Calculated properties

Q: What does DFT-r2SCAN give for Hf2S (P63/mmc) (face: (0 0 1))?
A: The share of the equilibrium shape on {0001} is 23 %.